antimony tritelluride, primary Te recoil, tetradymite structure, recoiling atom with 3 Sb bonds, 140-atom supercell, 0 K, at the r2SCAN+rVV10 lattice, PKA moving along [0.93 -1 0.07 0.06], 19° from the nearest bond, trajectory line 1.0 Å from the Sb atom 2.8 Å ahead, single trajectory, PKA energy 18.8 eV by r2SCAN molecular dynamics -> potential energy over the perfect crystal's (at 7.22 fs) 0.38 eV, potential energy over the perfect crystal's (at 11.51 fs) 1.21 eV, potential energy over the perfect crystal's (at 15.92 fs) 2.90 eV, potential energy over the perfect crystal's (at 23.21 fs) 7.14 eV, potential energy over the perfect crystal's (at 36.42 fs) 6.15 eV, potential energy over the perfect crystal's (at 54.32 fs) 6.54 eV
InP (F-43m), recoiling P atom, bonded to 4 In, 144-atom cell at 0 K, kicked about 3° off [-1-1-1], 3° from pointing at a bonded neighbour, on a line that passes 0.1 Å from the In atom 2.5 Å ahead, one trajectory after a recoil of 17.2 eV by RPBE on r2SCAN geometries (remark: not checked against measurements; may be off, as a trajectory didn't conserve energy well) -> potential energy over the perfect crystal's (at the trajectory's highest frame) 13.27 eV
HfO2, recoiling Hf atom, monoclinic baddeleyite structure, axes a < b < c, β = 99°, bonded to 7 O, 192-atom cell at 0 K, kicked about 3° off [-100], 46° from pointing at a bonded neighbour, on a line that passes 0.9 Å from the O atom 3.4 Å ahead, one trajectory after a recoil of 46.9 eV by r2SCAN meta-GGA (remark: not checked against measurements) -> potential energy over the perfect crystal's (at the trajectory's highest frame) 30.92 eV
AlF3, recoiling Al atom, α-AlF3 structure, bonded to 6 F, 176-atom cell at 0 K, kicked about 3° off [0001], 52° from pointing at a bonded neighbour, on a line that passes 1.4 Å from the F atom 1.1 Å ahead, one trajectory after a recoil of 9.09 eV by r2SCAN molecular dynamics -> potential energy over the perfect crystal's (at 4.09 fs) 1.24 eV, potential energy over the perfect crystal's (at 5.49 fs) 2.04 eV, potential energy over the perfect crystal's (at 8.33 fs) 3.60 eV, potential energy over the perfect crystal's (at 11.43 fs) 4.55 eV, potential energy over the perfect crystal's (at 17.04 fs) 5.22 eV, potential energy over the perfect crystal's (at 24.65 fs) 6.42 eV
aluminium arsenide (F-43m, #216), primary Al recoil, PKA bonded to 4 As, 144-atom supercell, T = 0 K, recoil about 3° off [-1-1-1] and 68° from the direction to a bonded neighbor, impact parameter 2.1 Å with the As atom 4.2 Å ahead, single trajectory at a PKA energy of 9.09 eV by r2SCAN molecular dynamics -> potential energy over the perfect crystal's (at 36.08 fs) 4.89 eV, potential energy over the perfect crystal's (at 54.34 fs) 6.39 eV, potential energy over the perfect crystal's (at 83.95 fs) 7.08 eV, potential energy over the perfect crystal's (at 122.91 fs) 7.48 eV, potential energy over the perfect crystal's (at 181.35 fs) 6.81 eV, potential energy over the perfect crystal's (at 273.87 fs) 7.15 eV
gallium(III) phosphide (F-43m, #216), primary P recoil, PKA bonded to 4 Ga, 144-atom supercell, T = 0 K, recoil about 3° off [111] and 68° from the direction to a bonded neighbor, impact parameter 2.0 Å with the Ga atom 4.0 Å ahead, single trajectory at a PKA energy of 11.9 eV by r2SCAN molecular dynamics -> potential energy over the perfect crystal's (at 435 fs) 8.60 eV, potential energy over the perfect crystal's (at 651.94 fs) 7.19 eV
boron nitride, primary N recoil, hexagonal BN structure, atom with 3 B neighbours, 192 atoms at 0 K, lattice from r2SCAN+rVV10, recoil direction [1 -0.55 -0.45 -0.43] (45° from a bond), passing 0.6 Å from the N atom 5.0 Å along the path, one run with a 24.8 eV recoil by r2SCAN molecular dynamics -> potential energy over the perfect crystal's (at 26.42 fs) 18.48 eV, potential energy over the perfect crystal's (at 39.91 fs) 16.67 eV, potential energy over the perfect crystal's (at 59.09 fs) 18.19 eV, potential energy over the perfect crystal's (at 87.46 fs) 16.88 eV, potential energy over the perfect crystal's (at 130.4 fs) 15.29 eV
tungsten(IV) selenide, primary Se recoil, 2H polytype, 3-fold W-coordinated, 150-atom supercell at 0 K, r2SCAN+rVV10 lattice constants, recoil along [-1 0.04 0.96 0.42], 4° from the nearest bond direction, impact parameter 0.2 Å to the W atom 2.5 Å ahead, single trajectory at a 35.7 eV recoil by HSE06 on r2SCAN geometries (remark: not checked against measurements) -> potential energy over the perfect crystal's (at the trajectory's highest frame) 28.36 eV
magnesia (Fm-3m, #225), primary O recoil, PKA bonded to 6 Mg, 184-atom supercell, T = 0 K, recoil about 3° off [211] and 33° from the direction to a bonded neighbor, impact parameter 1.1 Å with the Mg atom 1.8 Å ahead, single trajectory at a PKA energy of 42.8 eV by r2SCAN meta-GGA (remark: not checked against measurements) -> potential energy over the perfect crystal's (at the trajectory's highest frame) 33.30 eV
gallium(III) antimonide (F-43m, #216), primary Ga recoil, primary knock-on atom with 4 bonds to Sb, initial kinetic energy 7.57 eV, directed along [0.27 -0.77 1], 48° from head-on with a bonded neighbor, aimed 1.1 Å wide of the Ga atom 4.2 Å ahead, one 144-atom simulation at 0 K by r2SCAN meta-GGA (remark: not checked against measurements) -> potential energy over the perfect crystal's (at the trajectory's highest frame) 6.58 eV
WS2, recoiling S atom, 2H polytype, bonded to 3 W, 150-atom cell at 0 K, at r2SCAN+rVV10's lattice, kicked along [-0.11 -0.89 1 -0.55], 104° from pointing at a bonded neighbour, on a line that passes 1.1 Å from the S atom 4.7 Å ahead, one trajectory after a recoil of 15.7 eV by r2SCAN molecular dynamics -> potential energy over the perfect crystal's (at 40.21 fs) 11.51 eV, potential energy over the perfect crystal's (at 58.05 fs) 11.40 eV, potential energy over the perfect crystal's (at 88.18 fs) 10.25 eV, potential energy over the perfect crystal's (at 131.73 fs) 12.20 eV, potential energy over the perfect crystal's (at 201.05 fs) 11.76 eV, potential energy over the perfect crystal's (at 294.48 fs) 10.45 eV
AlSb (F-43m), recoiling Al atom, bonded to 4 Sb, 144-atom cell at 0 K, kicked along [0.34 0.92 -1], 49° from pointing at a bonded neighbour, on a line that passes 1.1 Å from the Al atom 4.2 Å ahead, one trajectory after a recoil of 7.57 eV by RPBE on r2SCAN geometries (remark: not checked against measurements) -> potential energy over the perfect crystal's (at the trajectory's highest frame) 5.68 eV